| crystal | space group | case | method | result |
|---|---|---|---|---|
| ordered AgCl0.5Br0.5 | Fmm2 | - | PBEsol | V/N 30 A^3/atom |
| Si7C5Ge2 | Imm2 | neutral Si self-interstitial (Si_i), 28 atoms per supercell | PBEsol | mean density of states in a window of roughly ±0.4 eV centred on E_F 0.128 states/eV per atom |
| SrPdP | P63/mmc | (11-20) surface, 10.2 Å film | r²SCAN | surface energy 1.1 J m⁻² |
| TaRh2 | - | (001)-cut slab, slab thickness of about 12 Å | mBEEF | work function Φ 4.1 eV |